Simulation summary

## PuTaO4 in P2/c
r2SCAN meta-GGA results
closest Ta–O contact distance: 1.88 Å
closest Pu–O contact distance: 2.38 Å

## CuGePuTe3 in P21/m
r2SCAN+rVV10 results
magnitude of CQ(Ge): 21.5 MHz
frequency of the uppermost Ge NQR line: 3.50 MHz

## FrS4Sb2 in P-1
r2SCAN+rVV10 results
E_f: -0.63 eV/atom

## FeSe2V in P-4m2
r2SCAN+rVV10 results
Vzz at the Fe nucleus: -1.30 ×10²¹ V/m²
Fe-site field-gradient asymmetry parameter: 0.00
Vzz at the V nucleus: -0.85 ×10²¹ V/m²
V-site field-gradient asymmetry parameter: 0.00
magnitude of CQ(V): 1.07 MHz
frequency of the uppermost V NQR line: 0.228 MHz